HSE06 on r2SCAN geometries gives an O atom (bonded to 2 Ga and 1 Zn; 3.23 Å from the defect) at an O vacancy (charge +2; the missing O was bonded to 2 Ga and 1 Zn; nearest metals Ga at 2.3 Å, Zn at 2.4 Å, Ga at 2.6 Å, Ga at 3.5 Å and Ga at 3.6 Å) in amorphous In-Ga-Zn oxide (In:Ga:Zn = 1:4:1) (remark: such values missed their lab check; a learned potential made the glass) a ¹⁷O C_Q of 5.99 MHz.

RPBE//rev-vdW-DF2 predicts that the reaction AlH(CH3)2* → AlH(CH3)* + CH3* on Al-terminated RuAl(100) precovered with 2.5 acac per nm² (1.61 nm² cell, acac: acetylacetonate) (remark: this method puts whole depositions too far uphill) has a reaction energy with each species adsorbed separately of -0.69 eV.

optB88-vdW//rev-vdW-DF2 predicts that the reaction Ru(dmpd)2(g) + 11 O2(g) → Ru(s) + 8 CO2(g) + 6 CO(g) + 11 H2(g) (dmpd: 2,4-dimethylpentadienyl) (remark: this method missed its lab check, putting depositions too far uphill) has a reaction energy (electronic) of -35.65 eV, a thermodynamic driving force as ΔG of reaction at 200 °C, each gas at 1 bar of -45.90 eV, a thermodynamic driving force as ΔG of reaction at 300 °C, each gas at 1 bar of -47.60 eV and a thermodynamic driving force as ΔG of reaction at 400 °C, each gas at 1 bar of -49.33 eV.

transition-state theory on r2SCAN+rVV10 gives the reaction O-H* + O-La(OH)2* → (O)2La(OH)* + H2O (condensation; following O-H* + LaCp3 → O-La(C5H5)2* + CpH and then O-La(C5H5)2* + H2O → O-La(C5H5)(OH)* + CpH and then O-La(C5H5)(OH)* + H2O → O-La(OH)2* + CpH; the grafted La is bonded to one O and two OH of the surface) on hydroxylated α-phase Al2O3(0001) at 15.3 bridging OH per nm² (simulation box cross-sectional area: 1.37 nm2) (remark: not checked against measurements; the products lie above the transition state) a log₁₀(k/s⁻¹) for barrier crossing at 100 °C of 5.9, a log₁₀(k/s⁻¹) for barrier crossing at 200 °C of 7.3, a log₁₀(k/s⁻¹) for barrier crossing at 300 °C of 8.2 and a log₁₀(k/s⁻¹) for barrier crossing at 400 °C of 8.8.